gaseous Ge(NMe2)4, name: tetrakis(dimethylamino)germane by G0W0@ωB97X-D3(BJ)//ωB97X-D3(BJ) (remark: not checked against measurements) -> ionisation energy of occupied level 16, counted from the highest, degenerate levels grouped 21.0 eV, ionisation energy of occupied level 17, counted from the highest, degenerate levels grouped 22.7 eV, ionisation energy of occupied level 18, counted from the highest, degenerate levels grouped 27.2 eV, ionisation energy of occupied level 19, counted from the highest, degenerate levels grouped 27.9 eV